- (-111) facet of monoclinic HfO2 bearing 2.3 terminal and 2.3 bridging hydroxyl (OH) groups per square nanometer, reaction [C4H9S]* + HfCl4 → Cl* + [C4H9S]HfCl3* at a full inhibitor layer of butanethiol (bound by BuSH + OH* → C4H9S* + H2O; 3.8 per nm²), 1.31 nm² supercell, gas pressure 10 Pa: transition-state theory on HSE06-D3(BJ)//r2SCAN+rVV10 (remark: not checked against measurements; from a constrained structure, not a true saddle; the top may be a constrained point on the way into the layer; the top of the way in, as none of the reaction's own was located; with estimated vibrations) Arrhenius activation energy of the reaction from the adsorbed state (250 °C) 0.87 eV, log10 of the rate constant of the reaction from the adsorbed state in s⁻¹ (250 °C) 5.6, log10 of the forward rate per site in s⁻¹, ignoring the reverse reaction (250 °C) 3.2